Computed values

Within DFT (r2SCAN), PtBe5 in F-43m is found to have a shear modulus of 175 GPa, a Young's modulus of 393 GPa, a Poisson ratio of 0.12, a density of 7.53 g/cm³, a hydrostatic bulk modulus of 174 GPa and a universal anisotropy index of 0.01.